Simulation summary

Formula & System & Functional & Remark & Result \\
\hline
Ru(cymene)(chd) adsorbed on Ru(0001) precovered with 5.0 H per nm² & 1.59 nm² cell, chd: 1,3-cyclohexadiene, cymene: p-cymene & rev-vdW-DF2 & the search may have missed a lower arrangement of the layer & shortest bond from adsorbate C to surface Ru 2.27 Å; shortest bond from adsorbate H to surface Ru 1.93 Å; longest Ru-C bond length within the adsorbate 2.33 Å; longest C-C bond length within the adsorbate 1.54 Å; C-H bond length within the adsorbate 1.15 Å \\
amorphous SiO$_{2}$ with 4.1 OH per 100 Å² of surface & MoF6 adsorbed on a full inhibitor layer of trimethoxy(propyl)silane (bound by Si(nPr)(OMe)3 + H* → SiC5H13O2* + CH4O; 2.8 per nm²), less one molecule per cell,, surface cell area 1.45 nm², p = 10 Pa & transition-state theory on r2SCAN+rVV10 & not checked against measurements; one patch of a glass that a learned potential made; the slab has a lower form; with estimated vibrations & log10 of the equilibrium fractional coverage by the intact molecule, ignoring reactions (400 °C) -8.0 \\